Computed values

## cubic ThPtSn in F-43m
r²SCAN results
shear modulus of elasticity: 45.8 GPa
modulus of elasticity in tension: 122 GPa
Poisson's ratio ν: 0.33
ρ_calc: 11.5 g/cm3
hydrostatic bulk modulus: 117 GPa
universal elastic anisotropy index: 0.26

## monoclinic La4Ti3O8S4 in C2
r²SCAN results
⟨q_Bader⟩(La): 2.08 e
⟨q_Bader⟩(Ti): 2.21 e
⟨q_Bader⟩(O): -1.25 e
⟨q_Bader⟩(S): -1.23 e

## triclinic C14H17ClN2 in P-1
r2SCAN+rVV10 results
mean Bader atomic volume of carbon: 10.6 Å³
mean Bader atomic volume of hydrogen: 5.7 Å³
mean Bader atomic volume of nitrogen: 11.4 Å³
mean Bader atomic volume of chlorine: 33.7 Å³

## cubic NiCu in Fd-3m
r²SCAN results
d ln μ/d ln V of the magnetic moment μ: 2.78
hydrostatic bulk modulus: 187 GPa

## tetragonal Hf3ZrRh2 in P4mm
r²SCAN results
ΔEf: -0.63 eV atom⁻¹

## cubic Fe2WGa in Fm-3m
r²SCAN results
wavelength at the reflectance minimum: 480 nm
reflectivity at the bottom of the spectral dip: 51 %

## monoclinic SrAg2MnBr8 in P2/m
r2SCAN+U+rVV10 results
Ag magnetic moment: -0.23 μB
Mn magnetic moment: 4.31 μB

## rhombohedral Mg4Rh2CuAu in R-3m
r²SCAN results
absorptive part of the interband relative permittivity at 0.5 eV: 84
absorptive part of the interband relative permittivity at 0.75 eV: 22
absorptive part of the interband relative permittivity at 1 eV: 15
absorptive part of the interband relative permittivity at 1.25 eV: 14
absorptive part of the interband relative permittivity at 1.5 eV: 14
absorptive part of the interband relative permittivity at 2 eV: 10

## orthorhombic SrPtZn2Ga in Imm2
r²SCAN results
unscreened plasma energy of the conduction electrons: 5.48 eV
minimum unscreened plasma energy over polarizations: 4.69 eV
first (lowest) plasmon energy: 11.78 eV
−Re(ε)/Im(ε) at a wavelength of 633 nm: 0.80
solar absorptance at zero transmittance: 31 %
daylight transmittance of a 10 nm film: 36 %

## Y4Ag2AuAl in R-3m
r²SCAN results
electric field gradient Vzz at Ag: 0.89 ×10²¹ V/m²
silver electric field gradient (EFG) asymmetry parameter: 0.00
electric field gradient Vzz at Al: -0.61 ×10²¹ V/m²
aluminum electric field gradient (EFG) asymmetry parameter: 0.00
size of the Al NMR quadrupolar coupling CQ: 2.16 MHz
highest NQR transition frequency for Al: 0.649 MHz

## Mg17GaAl11 in Cm
r²SCAN results
electric field gradient Vzz at Ga: -0.88 ×10²¹ V/m²
gallium electric field gradient (EFG) asymmetry parameter: 0.18
size of the Ga NMR quadrupolar coupling CQ: 3.65 MHz
highest NQR transition frequency for Ga: 1.84 MHz

## Ca3AsBr2Cl in P4/mmm
r2SCAN+rVV10 shifted to the HSE06 gap results
calculated offset of the absorption onset above the band gap: 0.02 eV
direct absorption onset at α = 10 μm⁻¹: 2.96 eV
direct-transition absorption coefficient α(589 nm): 0.00 per μm
ideal PCE at 0.5 μm absorber thickness (direct transitions only): 11.8 %